According to rev-vdW-DF2, *MoO2Cl2 → *MoO2Cl + *Cl on Mo(110) predosed with oxygen to 10.7 atoms nm⁻² (cell cross-section 1.12 nm^2) (remark: the layer has a lower arrangement that the search missed; the saddle has no imaginary mode on a rigid slab; the layer rearranges into a higher form than its reference, and a lower one may exist; DFT didn't follow the whole path) has a Mo-Cl distance in the transition state (breaking bond) of 2.92 Å, a net Bader charge on the adsorbate in the transition state of -1.44 e and a zero-point correction to the forward barrier of 0.00 eV. At the rev-vdW-DF2 level, the elementary step MoOCl4(ads) + H(ads) → MoOCl3(ads) + HCl(ads) on tetragonal MoSi2(110) (Mo/Si termination) shows a Mo-Cl distance in the transition state (breaking bond) of 4.45 Å, a Cl-H distance in the transition state (forming bond) of 1.50 Å, a magnitude of the transition state's imaginary frequency (rigid slab) of 413 cm-1, a net Bader charge on the adsorbate in the transition state of -1.33 e and a zero-point correction to the forward barrier of -0.05 eV. At the rev-vdW-DF2 level, adsorbed MoCl4 reacting with adsorbed Si to give adsorbed MoCl3 plus adsorbed SiCl on the Si-terminated (110) surface of Mo3Si precovered with 8.9 Si per nm² (cell cross-section 1.35 nm^2) shows a Mo-Cl distance in the transition state (breaking bond) of 2.50 Å, a Cl-Si distance in the transition state (forming bond) of 2.43 Å, a magnitude of the transition state's imaginary frequency (rigid slab) of 32 cm-1, a net Bader charge on the adsorbate in the transition state of -0.90 e and a zero-point correction to the forward barrier of -0.02 eV.